DFT results

[r2SCAN+rVV10] ThB12 (thorium boride) (Fm-3m, cubic), at 10 GPa: density of electronic states g(E) within roughly 0.4 eV on either side of the Fermi level = 0.118 states/eV per atom
[LDA] BaCaTi2O6 (barium calcium titanium oxide) (Amm2, orthorhombic), biaxial ε_∥ = -1%, (001) plane: effective mass of electrons = 0.64 m0
[PBE+U] Co2GdSiC (Cmcm, orthorhombic): magnetic moment per atom = 0.00 μ_B/atom
[PBEsol] NiAs-type BiPt (P6_3/mmc, hexagonal), at 3 GPa: change in cell volume = -2.283 %
[HSEsol] Sc2GaAlO6 (scandium gallium aluminum oxide) (P-6m2, hexagonal): theoretical band-gap energy = 4.92 eV
[r²SCAN] Zn4Si3GeN8 (P1): unit-cell edge length a = 5.066 Å, unit-cell parameter b = 5.289 Å, lattice parameter c = 6.301 Å, crystallographic density D_x = 5.216 g cm⁻³, mean distance to the closest neighbouring atom = 1.821 Å
[LDA] AlInPAs (R3m), +0.8% biaxial strain in the (11-20) plane: theoretical minimum direct energy gap = 0.705 eV
[LDA] CdSnAs2 (cadmium tin arsenide) (P3m1, trigonal), at 2 GPa: unit-cell edge length a = 4.210 Å, lattice parameter c = 6.860 Å, crystallographic density D_x = 6.008 g cm⁻³, mean distance to the closest neighbouring atom = 2.544 Å, ⟨d⟩ from the Sn site to its 4 NNs = 2.630 Å [experiment: CdSnAs2 (chalcopyrite, I-42d) at ambient pressure: density = 5.72 g/cm³]